First-principles data

Within DFT (r2SCAN), a C–H defect pair (C_O–Hᵢ) in monoclinic gallia (on the O site with 3 Ga neighbours at a mean 1.91 Å, net spin 0 μB at charge +3 and 1 μB at charge +2, in a metastable form at charge +3) (remark: it has rearranged away from the named sites; one charge is never the lowest (negative U); one vibration describes it poorly; such values missed their lab check) is found to have a Huang–Rhys factor for lattice relaxation after the charge-state change +2 → +3, evaluated in charge state +3 of 26, an effective phonon energy at charge +3, +3/+2 configuration coordinate of 80 meV and an effective phonon energy at charge +2, +3/+2 configuration coordinate of 47 meV.
Within DFT (r2SCAN), an Al–H defect pair (Al_Si–Hᵢ) in beta-trisilicon tetranitride (net spin 0 μB at charge 0 and 1 μB at charge -1, in a metastable form at charge 0) (remark: a lower electronic state was found; one charge is never the lowest (negative U); one vibration describes it poorly; such values missed their lab check) is found to have a Huang–Rhys factor for lattice relaxation after the charge-state change -1 → 0, evaluated in charge state 0 of 14, an effective phonon energy at charge 0, 0/-1 configuration coordinate of 323 meV and an effective phonon energy at charge -1, 0/-1 configuration coordinate of 59 meV.
Within DFT (r2SCAN), a C substitutional on Al (CAl) in wurtzite aluminium nitride (net spin 0 μB at charge +1 and 1 μB at charge 0) (remark: one vibration describes it poorly; from an extrapolated curve; such values missed their lab check) is found to have a Huang–Rhys factor for lattice relaxation after the charge-state change +1 → 0, evaluated in charge state 0 of 57.
Within DD-r2SCAN, a C–P defect pair (CO–PSi) in quartz (silicon dioxide) (P3₂21) (net spin 1 μB at charge +2 and 2 μB at charge +1, in a metastable form at charge +1) (remark: one charge is never the lowest (negative U); it has rearranged away from the named sites; the pair isn't bound at some charges; one vibration describes it poorly; such values missed their lab check) is found to have a Huang–Rhys factor for lattice relaxation after the charge-state change +1 → +2, evaluated in charge state +2 of 78, an effective phonon energy at charge +2, +2/+1 configuration coordinate of 25 meV, a Huang–Rhys factor for lattice relaxation after the charge-state change +2 → +1, evaluated in charge state +1 of 200, an effective phonon energy at charge +1, +2/+1 configuration coordinate of 16 meV, an emission FWHM at 0 K for electron capture in charge state +2 of 0.59 eV and a 0 K emission peak width (FWHM) for capture of a VBM hole by the +1 charge state of 0.51 eV.